formula, symmetry, system, functional, remark, result, experiment
Ti2S2SeTe, Cm, under an applied pressure of 1 GPa, DFT-LDA, -, theoretical bandgap energy 0.00 eV, -
Ce2AgAuSn2, P3m1, -, r2SCAN meta-GGA, -, V/N 25.6 A^3/atom, -
AlB2-type NbB2, P6/mmm, -, r2SCAN meta-GGA, -, E_form -0.76 eV per atom, formation enthalpy = -60 kcal/mol (298 K)
BI3, P6_3/m, under an applied pressure of 8 GPa, HSE06+D3, -, cell parameter a 6.335 angstrom; c 6.231 angstrom; mass density 6.004 g/cm3; mean nearest-neighbour distance 2.080 angstrom; distance from iodine to the closest atom in its first coordination shell 2.080 angstrom; maximum distance from I to its first-shell neighbors 2.080 angstrom, "BI3 (P63/m) at ambient pressure: a = 6.991, c = 7.364 Å, density = 3.96 g/cm³ (298 K)"
Sc5As4Te, Immm, -, DFT (PBEsol), -, density of states within about 0.2 eV of the Fermi energy 0.211 states/eV per atom, -
AuCu3, Pmm2, -, revTPSS, -, density of states within about 0.2 eV of the Fermi energy 0.300 states/eV per atom; average electron speed at the Fermi level 9.268 10⁵ m/s, -
K2MnFCl4, P4/mmm, -, DFT (PBEsol), -, V/N 24.6 A^3/atom, -
HfTiO4, P-421m, +0.5% biaxial strain in the (001) plane, DFT (PBEsol), without LO-TO splitting, ω_max(Γ) 791 1/cm, -
Mn2C, Pnnm, -0.8% axial strain in the [010] direction, DFT (PBEsol), -, density of states within about 0.2 eV of the Fermi energy 1.209 states/eV per atom; spin polarisation in the vicinity of the Fermi level 39.09 %; highest spin magnetic moment among all atomic sites 1.483 μB; magnetocrystalline anisotropy per atom (positive favours an easy axis over an easy plane) -0.101 meV/atom; magnetocrystalline anisotropy energy per unit volume (positive values favor an easy axis) -1.738 MJ/m³; element-resolved orbital moment for the most magnetic element 0.007 μB, -
ordered Cd0.75Hg0.25S, Amm2, -0.75% (010) biaxial strain, DFT-LDA, -, hole eff. mass (directional harmonic avg.) 0.284 m0; strain energy per atom 0.718 meV/atom; average of the two in-plane principal stresses (tension taken as positive) -0.623 GPa, -
Mn4FePtPd4, P4mm, -, PBEsol+SOC, not the ground state, density of states within about 0.2 eV of the Fermi energy 0.514 states/eV per atom; highest spin magnetic moment among all atomic sites 3.932 μB; largest orbital moment magnitude on any atom 0.087 μB, -
In3Al2N2P3, R3m, -3% biaxial strain in the (0001) plane, r2SCAN meta-GGA, -, strain energy per atom 23.05 meV/atom; average of the two in-plane principal stresses (tension taken as positive) -6.500 GPa, -